Q: What does r2SCAN+rVV10 give for tetragonal NiGa2Se4 [I4/m, tetragonal]?
A: The net magnetization is 0.0 μB per atom.

Task: estimate the r²SCAN result for cubic Tl2HfF6 [F-43m, cubic].
Answer: net magnetization 0.0 μB per atom